Simulation summary

| crystal | symmetry | functional | calculated energy band gap [eV] |
|---|---|---|---|
| monoclinic CeRb2P2S7 | No. 5 | HSE06 | 3.27 |